Task: estimate the DFT (LDA) result for AsB3O6 [#5].
Answer: formation energy per atom -2.31 eV atom⁻¹

Task: estimate the PBE+D3(BJ) result for WMo3S8 [Imm2].
Answer: formation energy per atom -0.99 eV atom⁻¹

Q: What does DFT-PBEsol give for M'-LuTaO4 [P2/c]?
A: The formation energy per atom is -3.32 eV atom⁻¹.

Q: What does DFT-PBE give for Pb2SnS2Te [#107]?
A: The formation energy per atom is -0.42 eV atom⁻¹.